Computed values

monolayer Sn2STe in the SnS structure, Sn and S on top, Sn and Te at the bottom, relaxed from a polar initial structure; PBEsol with spin-orbit coupling (remark: not checked against measurements); valence band edge with respect to the vacuum above, at 0.78 of the distance from Γ to X -4.060 eV; conduction band minimum relative to the vacuum above (at 0.16 of the way from X to S) -3.483 eV
AbC BcA-stacked parallel CdI2 bilayer, stacking written from the bottom layer up, anion sites capitalized; DFT (LDA) (remark: not checked against measurements); valence-band maximum (VBM) vs. vacuum above the slab -6.288 eV; conduction band edge with respect to the vacuum level above the slab -4.244 eV
single H-MoTe2 sheet on a polar single sheet of Ga2Te3 in the α-In2Se3 structure type, 2×2 on √3×√3 cells, rotated by 30°, the polar layer strained to fit, the polar layer's dipole away from H-MoTe2, which lies on its sixfold side; r2SCAN+rVV10 (remark: not checked against measurements); valence band maximum relative to the vacuum above, at K in the supercell's folded zone -5.084 eV; VBM weight on layer 1 from the bottom 1 %; VBM weight on layer 2 from the bottom 99 %; E_CBM relative to the upper vacuum level, at M in the supercell's folded zone -4.911 eV; layer-projected weight of the conduction band minimum (CBM) on layer 1 from the bottom 96 %; layer-projected weight of the conduction band minimum (CBM) on layer 2 from the bottom 4 %
AgGaP2S6 monolayer with the CuInP2S6 prototype structure, relaxed from a polar initial structure; DFT (r2SCAN) (remark: not checked against measurements; it has no polar well); valence-band maximum (VBM) vs. vacuum above the slab -6.064 eV; conduction band edge with respect to the vacuum level above the slab -4.375 eV
parallel-oriented AlSe-on-ZrS2 heterobilayer (GaSe-type AlSe), AbC-BccB, stacking listed bottom to top, anions in uppercase, layers strained to a common in-plane lattice constant; rev-vdW-DF2 (remark: not checked against measurements); valence-band maximum (VBM) vs. vacuum above the slab -6.045 eV; conduction band edge with respect to the vacuum level above the slab -5.349 eV
bilayer of GaSe-type GaInSe2 (Se-In-Ga-Se from the bottom) on GaSe-type GaInSe2 (Se-Ga-In-Se from the bottom) in AbbA BccB stacking, stacking written from the bottom layer up, anion sites capitalized; optB86b-vdW (remark: not checked against measurements); valence-band maximum (VBM) vs. vacuum above the slab -5.650 eV; conduction band edge with respect to the vacuum level above the slab -4.613 eV
bilayer of H-MoSTe (S-Mo-Te from the bottom) in AbA CbC stacking, stacking written from the bottom layer up, anion sites capitalized; rev-vdW-DF2 with spin-orbit coupling (remark: not checked against measurements; rough, as the gap is nearly or fully closed); E_VBM relative to the top-surface vacuum level, at k = Γ + 0.03(K − Γ) -3.575 eV; VBM weight on layer 1 from the bottom 97 %; VBM weight on layer 2 from the bottom 3 %; EC(K) − E_vac,top -3.535 eV; layer-projected weight of the conduction band minimum (CBM) on layer 1 from the bottom 0.00 %; layer-projected weight of the conduction band minimum (CBM) on layer 2 from the bottom 100 %
bilayer of GaSe-type GaInS2 (S-In-Ga-S from the bottom) on GaSe-type GaInS2 (S-Ga-In-S from the bottom) in AbbA BccB stacking, stacking written from the bottom layer up, anion sites capitalized; HSE06 on r2SCAN+rVV10 geometries (remark: not checked against measurements); E_VBM relative to the top-surface vacuum level, at k = Γ + 0.21(K − Γ) -6.408 eV; VBM weight on layer 1 from the bottom 50 %; VBM weight on layer 2 from the bottom 50 %; vacuum-aligned CBM at the Gamma point (top-side vacuum reference) -3.927 eV; layer-projected weight of the conduction band minimum (CBM) on layer 1 from the bottom 49 %; layer-projected weight of the conduction band minimum (CBM) on layer 2 from the bottom 51 %
GaInSSe2 monolayer (α-In2Se3 type, Se-Ga-S-In-Se bottom to top), polar starting point (bottom metal in tetrahedra, top metal in octahedra), relaxed; PBEsol with spin-orbit coupling (remark: not checked against measurements); Γ-point valence band edge referenced to the upper vacuum level -5.980 eV; vacuum-aligned CBM at the Gamma point (top-side vacuum reference) -5.626 eV
4-layer GaS with AbbA CaaC BccB CbbC stacking, stacking written from the bottom layer up, anion sites capitalized; HSE06 on r2SCAN+rVV10 geometries (remark: not checked against measurements); Γ-point valence band edge referenced to the upper vacuum level -6.268 eV; VBM weight on layer 1 from the bottom 14 %; VBM weight on layer 2 from the bottom 38 %; VBM weight on layer 3 from the bottom 36 %; VBM weight on layer 4 from the bottom 12 %; E_CBM at M w.r.t. the vacuum above the top surface -3.719 eV
1L-Al2Se3 (α-In2Se3 type), polar starting point (bottom metal in tetrahedra, top metal in octahedra), relaxed; DFT (LDA) (remark: not checked against measurements; another form is lower than the polar one); valence-band maximum (VBM) vs. vacuum above the slab -6.632 eV; conduction band edge with respect to the vacuum level above the slab -5.121 eV
bilayer of GaSe-type Ga2SSe (S-Ga-Ga-Se from the bottom) on GaSe in AbbA CaaC stacking, stacking listed bottom to top, anions in uppercase, layers strained to a common in-plane lattice constant; rev-vdW-DF2 with spin-orbit coupling (remark: not checked against measurements); E_VBM relative to the top-surface vacuum level, at k = Γ + 0.14(K − Γ) -5.555 eV; VBM weight on layer 1 from the bottom 65 %; VBM weight on layer 2 from the bottom 35 %; vacuum-aligned CBM at the Gamma point (top-side vacuum reference) -4.193 eV; layer-projected weight of the conduction band minimum (CBM) on layer 1 from the bottom 14 %; layer-projected weight of the conduction band minimum (CBM) on layer 2 from the bottom 86 %
AbbA CbA-stacked HfSSe/GaSe heterobilayer with HfSSe on top (Se-Hf-S from the bottom), stacking listed bottom to top, anions in uppercase, layers strained to a common in-plane lattice constant; rev-vdW-DF2 with spin-orbit coupling (remark: not checked against measurements); E_VBM relative to the top-surface vacuum level, at k = Γ + 0.14(K − Γ) -5.855 eV; VBM weight on layer 1 from the bottom 77 %; VBM weight on layer 2 from the bottom 23 %; E_CBM at M w.r.t. the vacuum above the top surface -5.158 eV; layer-projected weight of the conduction band minimum (CBM) on layer 1 from the bottom 1 %; layer-projected weight of the conduction band minimum (CBM) on layer 2 from the bottom 99 %
monolayer SnS2 on a polar monolayer of α-In2Se3-type In2Te3, 2×2 on √3×√3 cells, rotated by 30°, the polar layer strained to fit, the polar layer's dipole towards SnS2, which lies on its fourfold side; r2SCAN+rVV10 (remark: not checked against measurements; rough, as the gap is nearly or fully closed); valence band maximum relative to the vacuum above (at 0.40 of the way from Γ to K in the supercell's folded zone) -5.180 eV; VBM weight on layer 1 from the bottom 100 %; VBM weight on layer 2 from the bottom 0.00 %; conduction band edge Ec at the supercell Γ point with respect to the vacuum above the slab -5.234 eV; layer-projected weight of the conduction band minimum (CBM) on layer 1 from the bottom 1 %; layer-projected weight of the conduction band minimum (CBM) on layer 2 from the bottom 99 %